Simulation summary

| compound | space group | system | functional | remark | result |
|---|---|---|---|---|---|
| molybdenum diphosphide (MoP$_2$) | C2/m | ε$_{biax}$ = +3% in the (001) plane, all other strains zero | DFT (PBEsol) | without LO-TO splitting | highest optical phonon frequency at Γ 419 cm-1 |
| Mg$_4$HgZnO$_6$ | P$\bar{3}$m1 | - | SevenNet-0+D3(BJ) (machine-learned potential) | - | average volume per atom 10 Å3/atom |
| W2AuPd3 | Pmm2 | - | CHGNet 0.3.0 (machine-learned potential) | - | lowest zone-center optical phonon frequency (negative if imaginary) 36.32 cm-1 |
| ZrNb$_2$C$_2$ | R$\bar{3}$m | constrained to the TaNb$_2$C$_2$ lattice | DFT (PBEsol) | - | phonon-limited in-plane resistivity ρ$_{ab}$ at 300 K 19.65 μΩ·cm; c-axis resistivity due to electron-phonon scattering at 300 K 26.70 μΩ·cm; total EPC strength λ 0.238; average distance an electron travels between collisions at 300 K 13.22 nm |